Calculated properties

crystal & space group & system & method & remark & result \\
\hline
alpha-Al2O3 & R-3c & Zn on Al's site next to interstitial H, charge +2, spin 1, about C1 symmetry, nucleus: O with 3 Al at 1.88 to 2.00 Å, 2.72 Å from the atom with the most spin & DD-PBE0 on HSE06 geometries & - & ¹⁷O isotropic hyperfine coupling constant -29.4 MHz; ¹⁷O anisotropic hfi parameter (A∥ − a)/2 -62.2 MHz; ¹⁷O quadrupole coupling constant -13.1 MHz; net unpaired spin inside the atomic Voronoi polyhedron 0.806 electrons \\
monoclinic ZrO2 & P21/c & Ga on Zr's site next to Nb on Zr's site, charge -1, spin 1/2, about C1 symmetry, nucleus: O with 3 Zr at 2.15 to 2.27 Å and 1 Nb at 2.25 Å, 2.25 Å from the atom with the most spin & HSE06 & - & ¹⁷O isotropic hyperfine coupling constant 0.96 MHz; ¹⁷O anisotropic hfi parameter (A∥ − a)/2 -2.48 MHz; ¹⁷O quadrupole coupling constant 0.75 MHz; electric field gradient asymmetry parameter 0.69; net unpaired spin inside the atomic Voronoi polyhedron 0.020 electrons; PAW-sphere p spin population of the atom 0.003 electrons \\
baddeleyite-type hafnium(IV) oxide & - & pair made of a Lu substitutional on Hf and a C substitutional on O, charge 0, spin 1/2, on the O site with 3 Hf at a mean 2.08 Å, about C1 symmetry, nucleus: O with 1 C at 1.47 Å and 3 Hf at 2.21 to 2.22 Å, 1.47 Å from the atom with the most spin & r2SCAN on HSE06 geometries & in a test radical the isotropic part was over 25% off the all-electron value & ¹⁷O isotropic hyperfine coupling constant -20.6 MHz; ¹⁷O anisotropic hfi parameter (A∥ − a)/2 -10.6 MHz \\
beta-Ga2O3 & C2/m & Mg on Ga's site next to S on O's site, charge 0, spin 1/2, on the O site with 3 Ga at a mean 1.91 Å and the Ga site with 6 O at a mean 2.00 Å, about C1 symmetry, nucleus: O with 3 Ga at 1.86 to 2.03 Å and 1 Mg at 2.14 Å, 2.98 Å from the atom with the most spin & HSE06 & this charge is never the stable one & ¹⁷O isotropic hyperfine coupling constant -8.54 MHz; ¹⁷O anisotropic hfi parameter (A∥ − a)/2 -3.22 MHz; net unpaired spin inside the atomic Voronoi polyhedron 0.018 electrons; N_s↑ − N_s↓ in the atom's PAW sphere 0.001 electrons; PAW-sphere p spin population of the atom 0.015 electrons \\
ordered Hf0.5Zr0.5O2 & Pc & pair made of an O vacancy and a W substitutional on Hf, polar orthorhombic phase, Hf and Zr in alternate (001) planes, charge 0, spin 1, on the O site with 2 Hf and 2 Zr at a mean 2.19 Å, about C1 symmetry, nucleus: O with 1 Hf at 2.14 Å, 2 Zr at 2.15 to 2.21 Å and 1 W at 2.17 Å, 2.17 Å from the atom with the most spin & DD-PBE0 on HSE06 geometries & - & ¹⁷O isotropic hyperfine coupling constant 3.04 MHz; ¹⁷O anisotropic hfi parameter (A∥ − a)/2 1.82 MHz; ¹⁷O quadrupole coupling constant -2.98 MHz; net unpaired spin inside the atomic Voronoi polyhedron 0.056 electrons \\